hexagonal HfNbN2 (P-6m2) by r²SCAN => lowest optical phonon frequency at Γ (imaginary shown as negative) 133.7 cm⁻¹